We ran r2SCAN on a-Hf0.66Zr0.19Lu0.15O1.93 (remark: a learned potential made the glass) and found that its static dielectric constant is 19.7. We ran r2SCAN on a-Si0.67B0.28P0.05O1.89 (remark: a learned potential made the glass) and found that its static dielectric constant is 3.75. When amorphous hafnium zirconium oxynitride (Hf0.67Zr0.33O1.381N0.413) is calculated with r2SCAN (remark: a learned potential made the glass), the static dielectric constant is 23.8. When amorphous Ge22Se42S27Te9 is calculated with r2SCAN (remark: a learned potential made the glass), the static dielectric constant is 7.66. We ran r2SCAN on a-Hf0.54Ta0.46O2.23 (remark: a learned potential made the glass) and found that its static dielectric constant is 20.1. When amorphous Al56La37Zr7 oxide is calculated with r2SCAN (remark: a learned potential made the glass), the static dielectric constant is 16.5. We ran r2SCAN on amorphous Si36Al35Hf29 oxynitride with 20% N (remark: a learned potential made the glass) and found that its static dielectric constant is 10.3. When amorphous As24Sb16Te36Se24 is calculated with r2SCAN (remark: a learned potential made the glass), the static dielectric constant is 27.8. When amorphous In74Al18W8 oxide is calculated with r2SCAN (remark: a learned potential made the glass), the static dielectric constant is 15.9. We ran r2SCAN on a-Ge0.38S0.38Te0.24 (remark: a learned potential made the glass) and found that its static dielectric constant is 12.3. When a-Sn0.7Ge0.3Ox is calculated with r2SCAN (remark: a learned potential made the glass), the static dielectric constant is 12.9. We ran r2SCAN on a-ZnSnInOx (Zn:Sn:In = 44:29:27) (remark: a learned potential made the glass) and found that its static dielectric constant is 15.2. When amorphous zirconium hafnium oxide (Zr0.85Hf0.15O2) is calculated with r2SCAN (remark: a learned potential made the glass), the static dielectric constant is 22.0. We ran r2SCAN on amorphous silicon zirconium oxynitride (Si0.86Zr0.14O0.348N1.101) (remark: a learned potential made the glass) and found that its static dielectric constant is 10.1. We ran r2SCAN on amorphous Si60B40 oxynitride with 22% N (remark: a learned potential made the glass) and found that its static dielectric constant is 4.43. When a-Si0.65Zn0.18Al0.17O1.74 is calculated with r2SCAN (remark: a learned potential made the glass), the static dielectric constant is 5.33. We ran r2SCAN on amorphous Ta57Al22Hf21 oxide (remark: a learned potential made the glass) and found that its static dielectric constant is 16.8. We ran r2SCAN on amorphous aluminum boron oxynitride (Al0.8B0.2O1.091N0.273) (remark: a learned potential made the glass) and found that its static dielectric constant is 8.23. We ran r2SCAN on amorphous Si70N22H8 at 2.144 g/cm³ (remark: a learned potential made the glass) and found that its static dielectric constant is 12.6. We ran r2SCAN on a-HfSiOx (Hf:Si = 88:12) (remark: a learned potential made the glass) and found that its static dielectric constant is 16.2. When amorphous aluminum yttrium silicon oxynitride (Al0.38Y0.32Si0.3O1.348N0.201) is calculated with r2SCAN (remark: a learned potential made the glass), the static dielectric constant is 10.4. When amorphous Ta77Zr23 oxide is calculated with r2SCAN (remark: a learned potential made the glass), the static dielectric constant is 19.9. We ran r2SCAN on glassy 67.9SnO2·19Ga2O3·13.1SiO2 (remark: a learned potential made the glass) and found that its static dielectric constant is 12.5. We ran r2SCAN on a-Ta0.54Al0.22Hf0.13Mg0.11O2.05 (remark: a learned potential made the glass) and found that its static dielectric constant is 15.0. When a-Sn0.62Al0.25Zr0.08Zn0.05O1.82 is calculated with r2SCAN (remark: a learned potential made the glass), the static dielectric constant is 13.7. We ran r2SCAN on a-ZnSnOx (Zn:Sn = 62:38) (remark: a learned potential made the glass) and found that its static dielectric constant is 14.8. When a-Zn0.66In0.24Al0.1O1.17 is calculated with r2SCAN (remark: a learned potential made the glass), the static dielectric constant is 13.1. When a-Ti0.7Al0.3O1.85 is calculated with r2SCAN (remark: a learned potential made the glass), the static dielectric constant is 20.5. When amorphous hafnium silicon strontium oxynitride (Hf0.54Si0.35Sr0.11O0.887N0.669) is calculated with r2SCAN (remark: a learned potential made the glass), the static dielectric constant is 15.5. We ran r2SCAN on amorphous Hf78La17Mg5 oxide (remark: a learned potential made the glass) and found that its static dielectric constant is 20.1. We ran r2SCAN on a-Hf0.64Al0.25Ti0.11O1.88 (remark: a learned potential made the glass) and found that its static dielectric constant is 17.0. We ran r2SCAN on a-Hf0.44Ta0.36Ti0.2O2.18 (remark: a learned potential made the glass) and found that its static dielectric constant is 18.6.